| compound | symmetry | case | theory | remark | result |
|---|---|---|---|---|---|
| tetragonal Al2CuYZn | I4mm | - | GGA-PBEsol | - | electronic DOS in a window of about ±0.2 eV centered on the Fermi energy 0.397 states/eV per atom; GH 52.86 GPa; E_Hill 134.0 GPa; C11 165.7 GPa; C12 43.01 GPa; C13 76.61 GPa |
| beta-bismuth arsenate | - | - | DFT-LDA | - | calculated energy band gap 2.83 eV |
| tetragonal Au2MgTa | P4/mmm | on the lattice of MgTaIr2 | r²SCAN | - | basal-plane resistivity scaling figure of merit (ρ0λ) 6.558 10⁻¹⁶ Ω m²; product of resistivity and electron mean free path along the c direction 12.05 10⁻¹⁶ Ω m² |
| orthorhombic indium arsenate (InAsO4) | Cmcm | on the lattice of InVO4 | GGA-PBEsol | - | calculated energy band gap 1.38 eV |
| monoclinic Cd3STe4Zn2 | Cm | - | PBEsol+D3(BJ) | doubtful: it includes the strain energy of another functional's geometry | enthalpy of formation -0.34 eV per atom |
| tetragonal CaNi2P4 | I4/mmm | - | vdW-DF3-opt1 | - | electronic DOS in a window of about ±0.2 eV centered on the Fermi energy 0.271 states/eV per atom |
| monoclinic F6InSb | C2/m | +0.75% shear strain between [100] and [010] | GGA-PBEsol | - | direction-averaged optical dielectric constant 2.787; n_avg (long-wavelength limit, mean over directions) 1.669 |
| tetragonal BiCa2OSbSr2 | I4mm | +1% uniaxial strain along [001] | GGA-PBEsol | doubtful | static dielectric constant 22.4 |
| cubic CdHf3N4 | Pm-3m | - | BEEF-vdW | - | electronic DOS in a window of about ±0.2 eV centered on the Fermi energy 0.167 states/eV per atom; GH 138.8 GPa; E_Hill 347.6 GPa; C11 457.1 GPa; C12 121.2 GPa; C44 122.2 GPa |
| cubic AuNTi3 | Pm-3m | +2% biaxial strain in the (001) plane | r2SCAN+D3(BJ)-ATM | - | electronic DOS in a window of about ±0.2 eV centered on the Fermi energy 0.595 states/eV per atom; spin polarisation near the Fermi level 45.76 %; highest spin moment of any atom 0.306 μ_B; E_strained − E_unstrained 8.148 meV atom⁻¹; average in-plane stress (tensile positive) 5.898 GPa |
| rhombohedral LiLuSTe | R-3m | - | GGA-PBEsol | without LO-TO splitting | top zone-centre optical mode 318 cm-1 |
| tetragonal CoNb4 | I4/m | - | GGA-PBEsol | - | C33 299.8 GPa; C44 39.28 GPa; Hill-averaged Poisson ratio 0.380; aggregate compressional wave velocity VP 5.457 km/s; vt (polycrystal) 2.404 km/s; θD^el 320.0 K |
| Cu2InAlTe4 | I-4 | - | HSE | - | calculated energy band gap 1.56 eV |
| hexagonal N6Ta5W | P-6 | - | r²SCAN | - | resistivity ρ at 300 K 46.0 μΩ-cm |
| tetragonal Ag3Au4 | I4/mmm | - | SevenNet-l3i5 (machine-learned potential) | - | C44 17.53 GPa; Hill-averaged Poisson ratio 0.431; aggregate compressional wave velocity VP 3.097 km/s; vt (polycrystal) 1.078 km/s; θD^el 138.9 K |
| tetragonal Cd2CsP2Rb | P4mm | -0.8% biaxial strain in the (001) plane | r²SCAN | - | E_strained − E_unstrained 0.699 meV atom⁻¹; average in-plane stress (tensile positive) -0.498 GPa |
| K2InBiI4Br2 | P1 | - | PET-OMat-S (machine-learned potential) | - | V/N 46.2 A^3/atom |
| cubic Al4N3P | P-43m | at 16 GPa | GGA-PBEsol | doubtful: two programs disagree under PBEsol | orientation-averaged phonon thermal conductivity at room temperature 80.34 W m-1 K-1; lattice thermal conductivity (κxx + κyy + κzz)/3 at room temperature with one isotope per element 80.37 W m-1 K-1 |
| Sc3Y2GaN6 | P3m1 | - | PET-MAD-S 1.6 (machine-learned potential) | without LO-TO splitting | top zone-centre optical mode 756 cm-1 |
| tetragonal Cu2GaMg | P4/mmm | +3.6% shear strain between [100] and [001] | r²SCAN | - | calculated energy band gap 0.00 eV |
| WC-type zirconium monotelluride | - | - | GGA-PBEsol | - | bulk modulus 105 GPa |
| monoclinic Ca3HfSb6Zr2 | Cm | - | r2SCAN+rVV10 | doubtful: it includes the strain energy of another functional's geometry | enthalpy of formation -0.89 eV per atom |
| tetragonal Ag2LiS4Sb | I-4 | - | HSE | - | calculated energy band gap 2.02 eV |
| orthorhombic BrCl3PbSr | Pmm2 | - | AM05 | - | V/N 29.4 A^3/atom |
| hexagonal Al2Au3Ca | P6/mmm | - | r2SCAN+D3(BJ)-ATM | doubtful | electronic DOS in a window of about ±0.4 eV centered on the Fermi energy 0.385 states/eV per atom |
| tetragonal AlCuNi2 | P4/mmm | - | EAM (force field) | doubtful: it relaxed to a cell whose proportions differ from the given one's by over 8%; without LO-TO splitting | top zone-centre optical mode 319 cm-1 |
| TiTaMnNi | F-43m | - | rev-vdW-DF2 | - | V/N 13.7 A^3/atom |
| Mo3Cu | Pm-3n | - | r²SCAN | - | theoretical density 10.00 g cm⁻³; mean nearest-neighbour (NN) spacing 2.515 Å; cell parameter a 4.886 Å; average distance from the Cu site to its 12 nearest neighbors 2.732 Å |
| cubic Ba2O6PdZr | Fm-3m | - | DD-RSH-CAM | - | calculated energy band gap 3.61 eV |
| trigonal I6SnTlY | P312 | - | DFT-LDA | - | enthalpy of formation -1.25 eV per atom |
| orthorhombic AsMoP | Cmc2_1 | -1.5% biaxial strain in the (001) plane | MACE-MPA-0 (machine-learned potential) | - | E_strained − E_unstrained 6.006 meV atom⁻¹; average in-plane stress (tensile positive) -4.260 GPa |
| tetragonal AlBaCu2S4 | I-42m | - | MS-PBEl | doubtful: it includes the strain energy of another functional's geometry | enthalpy of formation -0.92 eV per atom |